Simulation summary

Task: estimate the MACE-MPA-0 (machine-learned potential) result for AlGa3N3P (P3m1, No. 156).
Answer: bulk modulus B 117 GPa

Task: estimate the DFT-PBEsol result for Nb2Mg3O8 (C2/m, No. 12) (-3% uniaxial strain along [001]).
Answer: calculated band gap 4.4 eV

Q: What does DFT (r2SCAN) give for CoLuPO (P4/nmm, No. 129) (+1.5% biaxial strain in the (001) plane, other dimensions held)?
A: The average nearest-neighbor distance ⟨d_NN⟩ is 2.201 Å, the shortest bond length from P to its first coordination sphere is 2.204 Å and the largest P–ligand distance in the first coordination shell is 2.204 Å.

Task: estimate the r²SCAN50 result for ZrSrSi2O7 (C2, No. 5) (on the lattice of SrZrGe2O7).
Answer: calculated band gap 9.6 eV

Task: estimate the TM result for Sc6Al2NO (Fm-3m).
Answer: DOS within ~0.2 eV of E_F 0.551 states/eV per atom

Task: estimate the DFT (LDA) result for Ga2ZnCu3 (P4/mmm, No. 123) (on the lattice of Ir3ZnGa2).
Answer: DOS within ~0.2 eV of E_F 0.260 states/eV per atom

Task: estimate the rVV10 result for PtZrS3Te (P3m1, No. 156).
Answer: average volume per atom 23 A^3/atom

Task: estimate the HISS result for Hf4PtPd (P4/mmm) (remark: without LO-TO splitting).
Answer: ω_max(Γ) 174 1/cm

Task: estimate the DFT (r2SCAN) result for SrPb2BaO4 (P4/mmm, No. 123) (remark: doubtful: the cell and its end members may not have kept one structure).
Answer: formation energy referenced to the Pm-3m phases of Ba3SrO4 and Pb3SrO4 -11.55 meV atom⁻¹

Q: What does HISS give for Tl2SCl6 (Immm, No. 71)?
A: The calculated band gap is 3.2 eV.

Q: What does PBEsol on HSE06 bands+SOC give for Al2PSb (P-4m2, No. 115)?
A: The hole mobility within the (001) plane at 300 K is 807.6 cm²/(V s), the 300 K average hole mobility in the plane of the applied strain is 631.8 cm²/(V s) and the μ_h (300 K, perpendicular to the strained plane) is 807.6 cm²/(V s).

Q: What does DFT-PBEsol give for Rh2BaGe2 (I4/mmm, No. 139)?
A: The average volume per atom is 20 A^3/atom.